Simulation summary

| Formula | Symmetry | Functional | Result |
|---|---|---|---|
| TiLaAsO | #129 | r²SCAN | mean Bader basin volume V_Bader of La 20.1 Å^3; mean Bader basin volume V_Bader of Ti 12.9 Å^3; mean Bader basin volume V_Bader of As 31.7 Å^3; mean Bader basin volume V_Bader of O 13.7 Å^3 |
| UBa3TlS6 | #167 | r2SCAN+rVV10 | mean Bader basin volume V_Bader of Tl 32.4 Å^3; mean Bader basin volume V_Bader of Ba 27.3 Å^3; mean Bader basin volume V_Bader of U 17.8 Å^3; mean Bader basin volume V_Bader of S 31.3 Å^3 |
| Zr5Hf | #191 | r²SCAN | mean Bader basin volume V_Bader of Hf 22.0 Å^3; mean Bader basin volume V_Bader of Zr 23.1 Å^3 |
| AgPd5La2 | #139 | r²SCAN | mean Bader basin volume V_Bader of La 18.5 Å^3; mean Bader basin volume V_Bader of Pd 19.3 Å^3; mean Bader basin volume V_Bader of Ag 18.5 Å^3 |
| Cu14AuGe | Amm2 | r²SCAN | mean Bader basin volume V_Bader of Cu 11.6 Å^3; mean Bader basin volume V_Bader of Au 17.4 Å^3; mean Bader basin volume V_Bader of Ge 14.0 Å^3 |
| Ba2Pt6ZnB | R-3m | r²SCAN | mean Bader basin volume V_Bader of Ba 23.4 Å^3; mean Bader basin volume V_Bader of Pt 21.4 Å^3; mean Bader basin volume V_Bader of Zn 13.6 Å^3; mean Bader basin volume V_Bader of B 6.1 Å^3 |
| PdMo3V4 | #123 | r²SCAN | mean Bader basin volume V_Bader of V 10.6 Å^3; mean Bader basin volume V_Bader of Mo 17.6 Å^3; mean Bader basin volume V_Bader of Pd 18.8 Å^3 |
| Ga2Mg4La | #136 | r²SCAN | mean Bader basin volume V_Bader of La 26.1 Å^3; mean Bader basin volume V_Bader of Mg 10.4 Å^3; mean Bader basin volume V_Bader of Ga 45.8 Å^3 |
| Cs5O2 | C2/c | r2SCAN+rVV10 | mean Bader basin volume V_Bader of Cs 56.5 Å^3; mean Bader basin volume V_Bader of O 20.5 Å^3 |
| Ti5N3H2 | #166 | r²SCAN | mean Bader basin volume V_Bader of Ti 9.4 Å^3; mean Bader basin volume V_Bader of N 11.2 Å^3; mean Bader basin volume V_Bader of H 6.7 Å^3 |
| Y4W2Si3C3 | C2/c | r²SCAN | mean Bader basin volume V_Bader of Y 14.6 Å^3; mean Bader basin volume V_Bader of W 15.6 Å^3; mean Bader basin volume V_Bader of Si 22.9 Å^3; mean Bader basin volume V_Bader of C 14.1 Å^3 |
| KAuSn3 | I4mm | r²SCAN | mean Bader basin volume V_Bader of K 21.2 Å^3; mean Bader basin volume V_Bader of Au 30.6 Å^3; mean Bader basin volume V_Bader of Sn 30.0 Å^3 |